Simulation summary

CaNi2Si2 (I4/mmm, #139) by DFT-r2SCAN -> phonon-limited resistivity at 300 K along the most conductive direction (r2SCAN) 12.33 uOhm cm, ratio of the largest to the smallest principal resistivity calculated with r2SCAN 1.10, electrical resistivity due to phonon scattering at 77 K, calculated with Ziman's formula and the r2SCAN functional 1.73 uOhm cm, r2SCAN relative temperature coefficient of the electron-phonon resistivity, d(ln ρ)/dT, at 300 K 0.382 % per K, Drude momentum relaxation time at T = 300 K calculated with r²SCAN 12.2 fs, r2SCAN plasma frequency 5.51 eV
Ti3Sn7O20 (Cmmm, #65) by DFT-r2SCAN -> calculated bandgap 2.38 eV